Calculated properties

Formula & Space group & System & Theory & Remark & Density of states within about 0.4 eV of the Fermi energy [states/eV per atom] \\
\hline
strontium molybdenum selenide SrMo$_6$Se$_8$ & No. 148 & P at the Se position ($\mathrm{P_{Se}}$) (3-fold site), on 1 of 16 sublattice sites & optPBE-vdW & - & 0.420 \\
titanium platinum selenide TiPt$_3$Se$_8$ & No. 164 & neutral Ti-on-Pt antisite ($\mathrm{Ti_{Pt}}$) (site 1 of 2), 36-site supercell & optB88-vdW & doubtful: the average over energy may be far from the value at the Fermi level itself, and can even change the other way & 0.367 \\